Calculated properties

r²SCAN predicts that NiAl2Cu5 intermetallic (space group No. 47) has a density of states within about 0.2 eV of the Fermi level of 0.366 states/eV per atom.
TM gives Pt3Ir2Co5 intermetallic (space group No. 156) (+2.25% equibiaxial strain in (0001)) a density of states within about 0.2 eV of the Fermi level of 1.171 states/eV per atom, a spin polarisation near the Fermi level of -22.65 % and a largest spin moment on one atom of 1.940 μB.
r2SCAN+D3(BJ) gives NbMo2S3Se3 (space group No. 156) (-1% uniaxial deformation along [1-100]) a density of states within about 0.2 eV of the Fermi level of 0.301 states/eV per atom, an energy relative to the unstrained cell of 1.128 meV/atom and a uniaxial stress, positive in tension of -1.790 GPa.
HSE predicts that ZrPd2Al intermetallic (space group No. 194) has a density of states within about 0.2 eV of the Fermi level of 0.461 states/eV per atom.
vdW-DF-C09 predicts that Mg4Sc5Ni (space group P4/mmm) (-1% uniaxial strain along [001]) has a density of states within about 0.2 eV of the Fermi level of 0.998 states/eV per atom, an energy relative to the unstrained cell of 0.232 meV/atom and a uniaxial stress, positive in tension of -0.322 GPa.
HISS predicts that TaCo2Ni intermetallic (space group No. 119) (shear strain of +1.5% between the [100] and [001] directions) has a density of states within about 0.2 eV of the Fermi level of 0.305 states/eV per atom, a spin polarisation near the Fermi level of -22.77 % and a largest spin moment on one atom of 2.203 μB.
r²SCAN predicts that RhPdO2 (space group R-3m) (-2.4% uniaxial strain along [0001]) has a density of states within about 0.2 eV of the Fermi level of 0.145 states/eV per atom, an energy relative to the unstrained cell of 6.966 meV/atom and a uniaxial stress, positive in tension of -7.633 GPa.
LAK predicts that Ga2Bi2S5 (space group P-3m1) (on the lattice of Ga2Bi2Se5) (remark: doubtful) has a density of states within about 0.2 eV of the Fermi level of 0.136 states/eV per atom.
GGA-PBEsol gives Sr6AgIn (space group I4/mmm) (+0.75% uniaxial strain along [110]) a density of states within about 0.2 eV of the Fermi level of 0.943 states/eV per atom, an energy relative to the unstrained cell of 0.105 meV/atom and a uniaxial stress, positive in tension of 0.190 GPa.
GGA-PBEsol gives magnesium zirconium carbide (MgZr3C) (space group No. 221) a density of states within about 0.2 eV of the Fermi level of 0.565 states/eV per atom, a shear modulus (Hill average) of 86.66 GPa, a Young's modulus (Hill average) of 211.7 GPa, an elastic constant C11 of 270.3 GPa, an elastic constant C12 of 55.03 GPa and an elastic constant C44 of 74.93 GPa.
HSEsol gives D022 VAl3 (space group I4/mmm) (+2.4% shear strain between [100] and [001]) a density of states within about 0.2 eV of the Fermi level of 0.117 states/eV per atom.
GGA-PBEsol predicts that FeCu2Pt2Pd4 intermetallic (space group No. 44) has a density of states within about 0.2 eV of the Fermi level of 0.665 states/eV per atom, a spin polarisation near the Fermi level of -16.31 % and a largest spin moment on one atom of 3.167 μB.
MS0 predicts that Sc3PBi2 (space group No. 164) has a density of states within about 0.2 eV of the Fermi level of 0.246 states/eV per atom.
HSE predicts that Ru2NiAl (space group P4/mmm) has a density of states within about 0.2 eV of the Fermi level of 0.459 states/eV per atom and a mean Fermi velocity of 6.361 10⁵ m/s.
HSE gives tin aluminum carbide (SnAl2C) (space group No. 166) (fixed GaAl2C cell) a density of states within about 0.2 eV of the Fermi level of 0.205 states/eV per atom and a mean Fermi velocity of 11.29 10⁵ m/s.
GGA-PBEsol predicts that MnRh2In (space group P4/mmm) has a density of states within about 0.2 eV of the Fermi level of 0.625 states/eV per atom, a mean Fermi velocity of 2.471 10⁵ m/s, a spin polarisation near the Fermi level of 71.83 % and a largest spin moment on one atom of 3.551 μB.